First-principles data

compound  symmetry  system  method  remark  maximum zone-center phonon frequency (no LO-TO splitting) [cm-1]
Mg3NH3  Pm-3m, #221  -  PET-OMat-S (machine-learned potential)  without LO-TO splitting  1002
sinoite (Si2N2O)  -  -3.6% (010) biaxial strain  PBEsol  without LO-TO splitting  1094
Na3H6AsO7  R3, #146  -  MACE-MPA-0 (machine-learned potential)  without LO-TO splitting  3155
ordered InP0.25As0.75  R3m, #160  -  GFN1-xTB (tight binding)  without LO-TO splitting  335